Simulation summary

MACE-MPA-0+D3(BJ) (machine-learned potential) run on CsPdO6Cl (P312) finished: K_0 = 49 GPa
GGA-PBEsol run on Ag2AuCu2 (Cm) finished: K_0 = 146 GPa
HSE run on CoNiCuGa2 (P3m1) finished: K_0 = 143 GPa
PET-OMat-S+D3(BJ) (machine-learned potential) run on rhombohedral BaCaPI (R3m) finished: K_0 = 32 GPa
GGA-PBEsol run on Mg2CoZn2In (C2/m) finished: K_0 = 86 GPa
PET-OMAD-S (machine-learned potential) run on tetragonal TaNbCu₃In₃ (P4mm) finished: K_0 = 122 GPa
SevenNet-l3i5 (machine-learned potential) run on tetragonal Ba₅CaGa₂O₂ (I4/mmm) finished: K_0 = 31 GPa
BLYP run on CsRbCa2Sb2 (P4mm) finished: K_0 = 15 GPa
PET-MAD-S 1.6 (machine-learned potential) run on orthorhombic Ca₃SeTe₂ (Immm) finished: K_0 = 43 GPa
GGA-PBEsol run on rhombohedral PbSc₂HfO₆ (R3) finished: K_0 = 152 GPa
PET-MAD-S 1.6 (machine-learned potential) run on In3Ga2N5 (Imm2) finished: K_0 = 155 GPa
PET-OMAD-S (machine-learned potential) run on Hf3Au2 (I4/mmm) finished: K_0 = 126 GPa
GGA-PBEsol run on trigonal Cd₃HgSe₂Te₂ (P3m1) finished: K_0 = 46 GPa
PET-OMAD-S (machine-learned potential) run on AlSc4InN6 (P3m1) finished: K_0 = 196 GPa
GGA-PBEsol run on rhombohedral Zr₂ZnGa₃ (R3̄m) finished: K_0 = 125 GPa
GGA-PBEsol run on orthorhombic WMo₃C₄ (Pmm2) finished: K_0 = 382 GPa
GGA-PBEsol run on Ti3Cr2 (R-3m) finished: K_0 = 160 GPa
Stillinger-Weber (force field) run on orthorhombic Hg₄ZnSe₄Te (Imm2) finished: K_0 = 53 GPa
HSE run on tetragonal CaPdSiN (P4/nmm) finished: K_0 = 120 GPa
rVV10 run on rhombohedral ZrTi₃F₈ (R3m) finished: K_0 = 57 GPa
GGA-PBEsol run on orthorhombic Ga₄Al₂N₃P₃ (C222) finished: K_0 = 120 GPa
PET-OMat-S (machine-learned potential) run on tetragonal TaPdAl (I4mm) finished: K_0 = 171 GPa
GGA-PBEsol run on tetragonal CaRhAl₄Si₂ (P4/mmm) finished: K_0 = 97 GPa
PET-MAD-S 1.6 (machine-learned potential) run on tetragonal SrAlGaGe₂ (I4̄m2) (remark: doubtful: it relaxed to a cell whose proportions differ from the given one's by over 8%) finished: K_0 = 48 GPa
GGA-PBEsol run on LaYSc2Au4In4 (C2/m) finished: K_0 = 83 GPa
GGA-PBEsol run on NaBi2 (Fd-3m) finished: K_0 = 36 GPa
PET-MAD-S 1.6 (machine-learned potential) run on orthorhombic Sc₄Pd₄AgAu₃ (Imm2) finished: K_0 = 110 GPa
Stillinger-Weber (force field) run on CdZn3S2Te2 (R3m) finished: K_0 = 86 GPa
GGA-PBEsol run on hexagonal Ti₄InSiC₂ (P6̄m2) finished: K_0 = 156 GPa
GGA-PBEsol run on trigonal SrBiPO₆ (P312) finished: K_0 = 105 GPa
SevenNet-0 (machine-learned potential) run on tetragonal Mg₃BeN₂O (P4/mmm) finished: K_0 = 131 GPa
MACE-MPA-0 (machine-learned potential) run on Mn6Zn2CN (Fm-3m) finished: K_0 = 135 GPa